First-principles data

Calculations on the (100) surface of Mg3Hf2TiN6 [C2/m] (6.6 Å film) with DFT (PBEsol) yield an ionization potential of 3.90 eV.
With DFT-LDA, we obtain for Br substituting for Se (site 4 of 4) in Pt5PdSe12 [C2/m] (1 in 24) a density of states within about 0.4 eV of the Fermi level of 0.252 states/eV per atom.